SrAl₂S₂Se₂ [Cccm] was studied in PBEsol, where its average volume per atom equals 24.5 Å³ per atom.

Pb incorporated on the Sn sublattice (PbSn) (site 1 of 5) in Sn₅Ge₅Si₆ [P1] (1/10 substitution) was studied in r²SCAN, where its lattice parameter along the a axis equals 4.133 Å, its lattice parameter b equals 7.230 Å, its unit cell dimension c equals 14.18 Å, its mean distance between the dopant and its 4 nearest neighbours equals 2.669 Å and its atomic volume change ΔΩ/Ω_0 equals 0.481 %.

AlSiO₃ [P-31m] was studied in PBEsol, where its harmonic average of the effective mass of holes over crystal directions equals 0.819 m_0, its Voigt–Reuss–Hill shear modulus equals 89.38 GPa, its aggregate Young's modulus Y (VRH) equals 225.6 GPa, its elastic stiffness c11 equals 359.9 GPa, its elastic stiffness c12 equals 95.93 GPa and its elastic stiffness c13 equals 74.61 GPa.

The (100) surface of francium potassium niobium oxide FrK₂NbO₄ [I-42m] (film 9.7 angstroms in thickness) was studied in HSE06, where its computed E_g (direct) equals 4.131 eV.

A (0001) surface slab of CrCo₃ intermetallic (thickness ~8 Å, Ni replacing the outermost Co atoms) was studied in LDA (remark: doubtful), where its DOS within ~0.2 eV of E_F equals 1.252 states/eV per atom, its spin polarization near the Fermi level equals 48.67 % and its maximum local spin moment equals 1.580 Bohr magnetons.

Within HSE03, the (001) surface of Y2LuScO6 [P21/c] (8.6 Å film) is found to have an IP of 6.29 eV.

Within r²SCAN, the (001) surface of barium indium oxide Ba₄In₂O [I4₁/amd] (film 7.6 angstroms in thickness) is found to have a DOS within ~0.2 eV of E_F of 0.951 states/eV per atom.

Within PBEsol, a neutral Se vacancy (VSe) (site 8 of 8) in a sheet of Hf₄ZrSe₈Te₂ (periodic cell with 30 atoms) is found to have a separation of the outermost nuclei along the surface normal of 3.688 Å, an average displacement of first-nearest-neighbor atoms away from the defect site of 0.367 Å and a max. displacement of host atoms of 0.428 Å.